According to PET-MAD-S 1.6 (machine-learned potential), ScGe (scandium monogermanide) [Cmcm] (-0.8% equibiaxial strain in (001)) has a cell volume per atom of 18.9 Å³/atom.

According to vdW-DF2, Ni2Sc2Si [Immm] has an E_f of -0.64 eV per atom.